Computed values

crystal	symmetry	system	functional	result	measured
C7PSr2	P-1, No. 2	wavelength: 633, thickness: 10	r2SCAN	a* value -1; CIELAB b* -17; chroma √(a*² + b*²) 17; flat-surface absorptance averaged over the solar spectrum 63 %; luminous transmittance in daylight (10 nm film) 84 %; energy width of the hyperbolic regime 1.36 eV	-
CaMoO6Te	P-421m, No. 113	compare: mixture	LDA against the same mixture	formation energy with respect to competing phases (LDA) 55 meV/atom	-
sodium magnesium germanide (Na4MgGe)	P4/nmm, No. 129	-	r2SCAN	r2SCAN square-wire resistivity ρ (w = 8 nm, T = 300 K) 29.7 micro-ohm cm	-
Na2Li3Hg2Bi5	P3m1	-	r2SCAN+rVV10	V/N 26 Å³ per atom	-
intermetallic YScFe4	F-43m, No. 216	-	PBE	maximum magnetic moment on an individual atom 1.83 Bohr magnetons; Js 0.75 T; spin polarization ratio at the Fermi energy (absolute value) 27 %; lowest energy among non-FM spin configurations, referenced to FM 93 meV per magnetic atom	-
barium tin iodide (BaSn3I8)	R-3m, No. 166	-	r2SCAN, of the electrons alone	double refraction 0.378; refractive index (RI) 2.348	-
cubic CdO2	-	-	r2SCAN	CBM effective mass 2.83 m₀	-
Ba3Cl4H2	P21/m, No. 11	-	r2SCAN+rVV10	calculated Eg^dir 3.90 eV	-
spinel CdIn2Se4	Fd-3m	-	r2SCAN	CBM effective mass 0.08 m₀	CdIn2Se4 (phase not stated): electron mass = 0.15 m_e
BNTe	P321, No. 150	-	r2SCAN	calculated Kane energy at the minimum direct band gap 2.01 eV; calculated blueshift of the optical absorption onset from the electronic band gap 0.38 eV	-
Mg3Pd	Fm-3m	-	r2SCAN, from the optical spectrum	plasma frequency of the Drude term 7.53 eV	-
tin oxide (SnO)	P21/c, No. 14	-	r2SCAN	crystal density 5.46 g cm⁻³; E_hull (compound itself excluded from the hull) 44 meV/atom; cohesive energy 4.41 eV atom⁻¹	SnO (P4/nmm): cohesive energy = 4.3 eV per atom (heat of atomization of crystalline solid); SnO (tetragonal, P4/nmm): density = 6.446 g/cm³ (273 K)
sodium indium selenide (NaInSe2)	I-42d, No. 122	-	r2SCAN+rVV10	magnetization M 0.0 μB/atom	-
CsTaO3	P4mm	-	HSE06	magnetization M 0.0 μB/atom	-
yttrium silver sulfide (YAgS2)	I41md, No. 109	-	r2SCAN	ε∞ 6.84; lowest optic-mode frequency ω_opt,min 7 cm^-1; frequency of the highest optical mode at the Γ point (LO–TO splitting included) 345 cm^-1; frequency ω for in-phase motion of silver and its periodic copies 47 cm^-1	-
O6SnSrTe	P312, No. 149	-	HSE06	magnetization M 0.0 μB/atom	-
I2Si	R-3m, No. 166	-	r2SCAN+D4	m*_DOS,e 0.48 m₀; minimum energy separation to the next conduction band for states near the CBM 0.37 eV; m*e along the lightest axis 0.25 m₀; m*e along the heaviest axis 2.25 m₀; energy of the next band above the CBM at the same k-point, relative to the CBM 0.47 eV; hole density-of-states effective mass 3.43 m₀	-
CuITe2	P21/c, No. 14	-	r2SCAN+rVV10	formation energy -0.1 eV atom⁻¹	-
ClCsF	I4/mmm, No. 139	-	r2SCAN	static dielectric constant κ 9	-
B2S3	P1, No. 1	-	r2SCAN	formation energy -0.5 eV atom⁻¹	B2S3 (phase not stated): formation enthalpy = -238 kJ/mol (298 K)
Mg2ScTaO6	R3	-	r2SCAN+rVV10	calculated energy gap 4.6 eV	-
Au(NH3)Br	P21/m	-	r2SCAN	ε∞ 3.83	-
CMo2SiTh	Cmcm, No. 63	-	r2SCAN	magnetization M 0.0 μB/atom	-
SrPdCd2	Cmcm	wavelength: 532, thickness: 10	PBEsol	chroma √(a*² + b*²) 11; flat-surface absorptance averaged over the solar spectrum 33 %; luminous transmittance in daylight (10 nm film) 41 %; energy width of the hyperbolic regime 0.00 eV; reflectance difference between polarizations at 532 nm 11 points	-